First-principles data

amorphous InGaZnO4, Zn atom (neighbours O at 1.93, 1.94, 2.04 and 2.08 Å; nearest metal Zn at 2.90 Å; 2.61 Å from the defect) at interstitial H (charge +1; as a hydroxyl; nearest metals Zn at 2.3 Å, Ga at 2.5 Å, Zn at 2.6 Å, Ga at 2.7 Å and Zn at 3.4 Å) by HSE06 on r2SCAN geometries (remark: such values missed their lab check; a learned potential made the glass) → ⁶⁷Zn quadrupole coupling constant (C_Q) -32.6 MHz, ηQ 0.21
a-InZnO (In:Zn = 1:3), Zn atom (bonded to 4 O and 1 H; to 5 O without the defect; 1.86 Å from the defect) at interstitial H (charge -1; as H on metal; nearest metals Zn at 1.6 Å, Zn at 1.9 Å, In at 2.9 Å, Zn at 3.0 Å and Zn at 3.0 Å) by r²SCAN (remark: such values missed their lab check; a learned potential made the glass; usually not the lowest form at this charge) → ⁶⁷Zn quadrupole coupling constant (C_Q) -3.6 MHz, ηQ 0.17
a-InGaZnO (In:Ga:Zn = 1:3:6), Zn atom (bonded to 4 O; 3.14 Å from the defect) at an O vacancy (charge +2; the missing O was bonded to 2 Ga and 2 Zn; nearest metals Zn at 2.4 Å, Ga at 2.4 Å, Zn at 2.5 Å, Ga at 3.0 Å and Zn at 3.1 Å) by HSE06 on r2SCAN geometries (remark: such values missed their lab check; a learned potential made the glass) → ⁶⁷Zn quadrupole coupling constant (C_Q) -25.3 MHz
a-InGaZnO (In:Ga:Zn = 1:1:2), Zn atom (bonded to 4 O; 3.61 Å from the defect) at interstitial H (charge -1; as a hydroxyl; nearest metals Zn at 2.4 Å, Zn at 2.4 Å, Zn at 2.5 Å, Ga at 2.8 Å and In at 3.0 Å) by LAK on r2SCAN geometries (remark: such values missed their lab check; a learned potential made the glass; it may ionize in a larger cell; metals trap two of the electrons, and in HSE06 such forms are almost never as stable as charge +1) → ⁶⁷Zn quadrupole coupling constant (C_Q) 13.5 MHz
a-InGaZnO (In:Ga:Zn = 5:1:6), Zn atom (bonded to 4 O at 1.95 to 2.04 Å) (the higher in coupling of 2 such), defect-free, quenched sample 4 by LAK on r2SCAN geometries (remark: such values missed their lab check; a learned potential made the glass) → ⁶⁷Zn quadrupole coupling constant (C_Q) 18.8 MHz
a-InGaZnO (In:Ga:Zn = 4:2:3), Zn atom (bonded to 4 O at 1.89 to 2.09 Å), defect-free, quenched sample 6 by r2SCAN with semicore states (remark: such values missed their lab check; a learned potential made the glass) → ⁶⁷Zn quadrupole coupling constant (C_Q) 19.4 MHz
a-InGaZnO (In:Ga:Zn = 3:1:1), Zn atom (bonded to 4 O at 1.88 to 2.09 Å), defect-free, quenched sample 1 by r²SCAN (remark: such values missed their lab check; a learned potential made the glass) → ⁶⁷Zn quadrupole coupling constant (C_Q) 21.2 MHz, ηQ 0.18
a-InZnO (In:Zn = 1:5), Zn atom (bonded to 5 O; 3.48 Å from the defect) at an O vacancy (charge +2; the missing O was bonded to 2 In and 2 Zn; nearest metals In at 1.8 Å, Zn at 2.2 Å, Zn at 2.5 Å, In at 2.9 Å and Zn at 3.2 Å) by LAK on r2SCAN geometries (remark: such values missed their lab check; a learned potential made the glass) → ⁶⁷Zn quadrupole coupling constant (C_Q) -22.0 MHz